* GeTaTe6 (space group C2/m): r²SCAN+rVV10 formation energy -0.19 eV per atom
* SnGaPd3 (space group No. 11): r²SCAN interband ε2 (3 eV) 10, interband ε2 (5 eV) 7.7
* K3LiMo2O8 (space group P-3m1): r²SCAN shifted to the HSE06 gap refractive index at long wavelengths 1.81, electronic permittivity 3.28, refractive index at 589 nm 1.85, birefringence at long wavelengths 0.040, birefringence at 589 nm 0.042, Abbe number 34
* CaZrAs2O8 (space group No. 119): HSE calculated least direct gap 5.74 eV, calculated band gap with spin-orbit coupling 5.74 eV